crystal  symmetry  theory  static refractive index n(0)  high-frequency relative permittivity  real part of the complex refractive index at 589 nm  constringence  energy at which direct absorption first reaches 1 per micrometre [eV]  theoretical onset–gap separation (E_onset − E_gap) [eV]
Cs2AgLaBr6  Fm-3m  r2SCAN+rVV10 shifted to the HSE06 gap  1.80  3.23  1.84  31  5.11  0.45